BaAlSi (P-6m2), on the lattice of BaAlGe by r2SCAN -> B_0 47 GPa
rhombohedral germanium telluride, (0001) biaxial strain, ε = +1.6% by PBEsol -> B_0 41 GPa; vs experiment: unstrained GeTe (R3m): bulk modulus 49.9 GPa
NaCl-type scandium monosulfide by PBEsol -> B_0 111 GPa
hcp Hf (P63/mmc) by PBEsol -> B_0 115 GPa; vs experiment: bulk modulus 109 GPa (hcp, polycrystal, 298 K)
L12 LiAl₃ by PW91 -> B_0 62 GPa
In4P3Bi (P-43m) by PBEsol -> B_0 56 GPa
defect chalcopyrite cadmium gallium telluride by PBEsol -> B_0 31 GPa
HfZrBSi (P4/mmm) by PBEsol -> B_0 143 GPa